DFT results

compound & case & theory & remark & shortest interfacial O-Au bond, adsorbate O to substrate Au [Å] \\
\hline
atomic O adsorbed on bare Au(111) & coverage 0.86 per nm² & vdW-DF2 & the real surface's reconstruction is left out & 2.19 \\